Simulation summary

Calculations on TlEu(CO3)2 in C2/c with r2SCAN yield a mean atomic volume of 14 Å³ per atom.